[r2SCAN+SOC] Co3NiPt4 (I4/mmm): Pt orbital moment for magnetization along the c axis = 0.089 μ_B, nickel orbital moment m_orb for S ∥ a = 0.035 μ_B, platinum orbital moment m_orb for S ∥ a = 0.093 μ_B
[r2SCAN+SOC] V2FePt9 (#123): Fe orbital moment for magnetization along the c axis = 0.078 μ_B, iron orbital moment m_orb for S ∥ a = 0.062 μ_B
[r2SCAN+SOC] Fe5CoRh2 (#139): Rh orbital moment for magnetization along the c axis = 0.061 μ_B, cobalt orbital moment m_orb for S ∥ a = 0.068 μ_B, rhodium orbital moment m_orb for S ∥ a = 0.063 μ_B
[r2SCAN+SOC] Co5NiGa6 (#65): Ni orbital moment for magnetization along the c axis = 0.010 μ_B, Ni orbital moment for magnetization along the b axis = 0.002 μ_B
[r2SCAN+SOC] FeCoAs4 (#10): orbital moment of Fe with magnetisation in the [0.78 0 1] direction = 0.013 μ_B, orbital moment of Co with magnetisation in the [0.78 0 1] direction = 0.037 μ_B, Fe orbital moment for magnetization along the b axis = 0.015 μ_B, Co orbital moment for magnetization along the b axis = 0.019 μ_B
[r2SCAN+SOC] Zr2VPt (#123): zirconium orbital moment m_orb for S ∥ a = -0.010 μ_B, vanadium orbital moment m_orb for S ∥ a = -0.045 μ_B
[r2SCAN+SOC] TiFeZn (#107): Fe orbital moment for magnetization along the c axis = 0.055 μ_B, titanium orbital moment m_orb for S ∥ a = -0.018 μ_B, iron orbital moment m_orb for S ∥ a = 0.053 μ_B
[r2SCAN+SOC] Sc2FeRh5B2 (#127): Fe orbital moment for magnetization along the c axis = 0.053 μ_B, scandium orbital moment m_orb for S ∥ a = -0.006 μ_B, iron orbital moment m_orb for S ∥ a = 0.055 μ_B
[r2SCAN+SOC] CrNi (#123): Cr orbital moment for magnetization along the c axis = -0.008 μ_B, Ni orbital moment for magnetization along the c axis = 0.015 μ_B, chromium orbital moment m_orb for S ∥ a = -0.001 μ_B
[r2SCAN+SOC] BaFeNiAs2 (#119): Fe orbital moment for magnetization along the c axis = 0.045 μ_B, μ_orb of Fe (spins ∥ [110]) = 0.069 μ_B
[r2SCAN+SOC] Ni5Pt4Cu (#12): Cu orbital moment for magnetization along the b axis = -0.004 μ_B, orbital moment of Cu with magnetisation in the [0.13 0 1] direction = -0.004 μ_B
[r2SCAN+SOC] Sc4Co3In (#123): In orbital moment for magnetization along the c axis = -0.003 μ_B, indium orbital moment m_orb for S ∥ a = -0.002 μ_B